Computed values

Crystal & Symmetry & Case & Functional & Remark & Result \\
\hline
Fe$_{5}$NiB$_{6}$ & Amm2 & P on the B site (site 1 of 4), sublattice concentration 1/18 & MACE-MPA-0 (machine-learned potential) & doubtful: it relaxed to a cell whose proportions differ from the given one's by over 8% & ΔE$_{sub}$ 1.27 eV \\
Y$_{3}$Cu$_{4}$SiGe$_{3}$ & Imm2 & - & GGA-PBEsol & - & E$_{form}$ -0.70 eV/atom \\
ZrTiCSe & P63mc & B substituting for C, 1 in 8 & r²SCAN & - & electronic DOS in a window of about ±0.4 eV centered on the Fermi energy 0.277 states/eV per atom \\
In$_{2}$Ga$_{2}$P$_{3}$As(010) surface & Cm & 10.1 Å thick layer & HSE06 & - & average nearest-neighbour interatomic distance 2.406 Å; film thickness (nucleus to nucleus) 8.640 Å; minimum nearest-neighbour distance 2.301 Å \\
Ga$_{2}$Al$_{2}$PAs$_{3}$ & Cm & O on the As site (site 4 of 4), sublattice concentration 1/12 & r²SCAN & - & unit-cell parameter a 11.06 Å; b-axis lattice constant 7.834 Å; lattice parameter c 9.786 Å; average bond length at the dopant site (4 nearest neighbors) 2.235 Å; per-atom volume change ΔV/V$_{0}$ -2.893 % \\
VMoB$_{2}$ & Pmc2$_{1}$ & - & SevenNet-0 (machine-learned potential) & - & bulk elastic modulus 287 GPa \\
Ru$_{4}$Ir$_{5}$ & I4/mmm & neutral Ru-site vacancy, calculated in a cell of 27 atoms & r2SCAN+SOC & - & electronic DOS in a window of about ±0.4 eV centered on the Fermi energy 0.972 states/eV per atom \\
Hf2MoPtSi2 & Pmn21 & (010) surface, 13.4 Å film & r²SCAN & - & surface energy σ 2.69 J m⁻² \\
Mo$_{3}$Ni & Pm-3n & Pb on the Mo site, sublattice concentration 1/24 & r2SCAN+SOC & - & ΔE$_{sub}$ 2.11 eV \\
Mg$_{3}$Y$_{3}$CuZnGa & P3 & - & r2SCAN+D3(BJ) & - & electronic DOS in a window of about ±0.4 eV centered on the Fermi energy 0.691 states/eV per atom \\
Ge$_{3}$C$_{5}$ & Cm & - & LDA & doubtful: the cell and its end members may not have kept one structure & alloy formation energy referenced to the P63/mmc phases of germanium and carbon 742.6 meV atom⁻¹ \\
Au$_{2}$Cu & I4/mmm & Cd on the Au site, sublattice concentration 1/18 & r2SCAN+rVV10 & doubtful & ΔE$_{sub}$ -0.27 eV \\
Mg3AuZn8 & Cm & neutral Zn-on-Mg antisite (next to 1 Au, 3 Mg and 12 Zn), 36-atom cell, from the pure elements & GGA-PBEsol & - & formation energy E$_{f}$ 0.70 eV \\
La$_{2}$ScPt$_{4}$Ga$_{3}$ & P-4m2 & neutral Sc on the Pt site (site 2 of 3), calculated in a cell of 30 atoms & BEEF-vdW & - & electronic DOS in a window of about ±0.4 eV centered on the Fermi energy 0.703 states/eV per atom \\
MnHfSb$_{2}$ & P-3m1 & - & BLYP & doubtful: it includes the strain energy of another functional's geometry & E$_{form}$ -0.07 eV/atom \\
LaSi$_{2}$TaO$_{8}$ & I-4 & - & r²SCAN & - & unit-cell parameter a 4.794 Å; lattice parameter c 11.10 Å \\
InNiBi & F-43m & - & LDA & - & bulk elastic modulus 96 GPa \\
Ga$_{2}$Te$_{5}$ & I4/m & In on the Ga site, sublattice concentration 1/8 & LDA & doubtful: it includes the strain energy of another functional's geometry & ΔE$_{sub}$ 0.11 eV \\
ZrTiSnS6 & P3m1 & Sc substituting for Ti, 1 in 4 & r2SCAN+D3(BJ) & doubtful & total magnetic moment per cell 1 μB \\
Ni5Sn & R32 & neutral Ni vacancy (next to 9 Ni and 3 Sn), 24-atom cell, Ni-rich & r²SCAN & - & formation energy E$_{f}$ 0.64 eV \\
Pd$_{3}$NiSiGe$_{3}$ & Pm & - & r²SCAN & - & volume 15.1 Å3/atom \\
ZrTiV$_{4}$N$_{2}$ & Imma & - & PET-OMat-S (machine-learned potential) & - & modulus of rigidity (Hill average) 74.79 GPa; Hill-averaged Young's modulus 198.6 GPa; maximum phonon frequency at Γ (simulation cell) 585.8 1/cm; formation energy referenced to the P4/nmm phases of TiV$_{2}$N and ZrV$_{2}$N 26.16 meV atom⁻¹; Poisson's ratio (Hill) 0.328; longitudinal sound velocity v$_{l}$ (polycrystalline) 6.896 km s⁻¹ \\
La$_{6}$Ag$_{5}$Al & - & (010) surface slab, approximately 8 Å thick, {110} in cubic notation & r²SCAN & - & E$_{vac}$ − E$_{F}$ 3.02 eV \\
W3Mo4 & C2/m & (110) surface, 4.3 Å film & GGA-PBEsol & - & surface energy σ 3.36 J m⁻² \\